Computed values

- isolated slab with 6 metal-atom layers built from bulk antipolar Pbca Hf0.5Zr0.5O2 in the (100) orientation, 10.0 × 5.2 × 5.1 Å cell setting, Hf/Zr ordered in alternate layers, 1 O removed per 27 Å² of each surface and 2 F added per atom removed: r2SCAN+rVV10 (remark: not checked against measurements) mean cation–fluorine bond length for 1-fold coordinated surface fluorine 1.91 Å, average Bader charge q(F) at surface sites with 1 nearest-neighbour cation -0.69 e, mean surface M–(μ_2-F) bond distance 2.10 Å, avg. Bader charge of surface F (CN = 2) -0.74 e, mean surface M–(μ_2-O) bond distance 1.97 Å, avg. Bader charge of surface O (CN = 2) -1.19 e
- freestanding ZrO2 membrane with (-111) faces and 5 cation layers, derived from the monoclinic P21/c polymorph, 4 O per face in a 44 Å² surface unit cell, each replaced with 2 F: r2SCAN+rVV10 (remark: not checked against measurements) mean cation–fluorine bond length for 1-fold coordinated surface fluorine 1.88 Å, average Bader charge q(F) at surface sites with 1 nearest-neighbour cation -0.64 e, mean surface M–(μ_2-F) bond distance 2.17 Å, avg. Bader charge of surface F (CN = 2) -0.73 e, mean surface M–(μ_3-F) bond distance 2.24 Å, avg. Bader charge of surface F (CN = 3) -0.79 e
- polar o-phase (Pca21) HfO2 (110) film with 8 layers of metal ions and vacuum on both sides, polar axis: c, surface substitution: one O by 2 F, substitutions per face: 2, cell area: 36 Å²: r2SCAN+rVV10 (remark: not checked against measurements) mean cation–fluorine bond length for 1-fold coordinated surface fluorine 1.89 Å, average Bader charge q(F) at surface sites with 1 nearest-neighbour cation -0.66 e, mean surface M–(μ_2-F) bond distance 2.13 Å, avg. Bader charge of surface F (CN = 2) -0.75 e, mean surface M–(μ_3-F) bond distance 2.26 Å, avg. Bader charge of surface F (CN = 3) -0.77 e